Simulation summary

When rhombohedral Ta2VCo3 (R-3m) is calculated with PET-OMat-S (machine-learned potential), the bulk modulus is 210 GPa.
When ScInTeS5 (P1) is calculated with DFT (r2SCAN), the formation energy is -0.81 eV/atom.
We ran PET-OMAD-S+D3(BJ) (machine-learned potential) on rhombohedral ZrS2 (R-3m) (at a pressure of 0.5 GPa) and found that its volume is 20.7 Å³/atom.
We ran rVV10 on CdI2-type HfSe2 (-0.8% strain applied along the [1-100] axis) (remark: without LO-TO splitting) and found that its highest zone-center phonon is 208 cm-1.
We ran r2SCAN+D3(BJ) on rhombohedral SrMgC2O6 (R-3) (biaxial ε∥ = +1%, (0001) plane) and found that its lowest optical phonon at the zone centre (negative if imaginary) is 83.67 cm⁻¹, its mean electronic relative permittivity is 2.623, its long-wavelength refractive index (mean over directions) is 1.620 and its birefringence (extraordinary less ordinary index) is -0.172.
When trigonal BeS (P-3m1) is calculated with r2SCAN+D3(BJ), the calculated smallest direct gap is 5.190 eV.
When rhombohedral Ba2AsI (R3m) is calculated with MACE-MPA-0 (machine-learned potential), the lowest optical phonon at the zone centre (negative if imaginary) is 47.40 cm⁻¹.
When monoclinic BeZn3Se4 (Pm) (biaxial ε∥ = +0.8%, (010) plane) is calculated with DFT (r2SCAN), the calculated band gap is 2.28 eV.
When CsInW2O8 (P-3m1) (-1% biaxial strain in the (10-10) plane) is calculated with WC, the energy relative to the unstrained cell is 0.616 meV/atom and the mean in-plane stress, positive in tension is -0.462 GPa.
We ran SevenNet-l3i5 (machine-learned potential) on orthorhombic MoP (Cmcm) (with the lattice vectors of CrP) and found that its lowest optical phonon at the zone centre (negative if imaginary) is 93.30 cm⁻¹.
When NiAgPb4 (P4/mmm) is calculated with DFT-PBEsol, the density of states within about 0.2 eV of the Fermi level is 0.537 states/eV per atom.
When HfMo (Cmm2) is calculated with DFT (r2SCAN), the calculated band gap is 0.00 eV.
We ran DFT-PBEsol on orthorhombic Be2ZnSSe2 (Cmc21) and found that its volume is 17.5 Å³/atom.
We ran HSE12s on tetragonal RhPd3 (I4/mmm) (with the lattice vectors of RhCu3) and found that its calculated band gap is 0.00 eV.
We ran DFT-PBEsol on cubic InN (biaxial ε∥ = +2.4%, (001) plane) and found that its energy relative to the unstrained cell is 6.616 meV/atom and its mean in-plane stress, positive in tension is 2.855 GPa.
When tetragonal Sc3Ru2Ni (P4/mmm) is calculated with DFT (r2SCAN), the volume is 16.1 Å³/atom.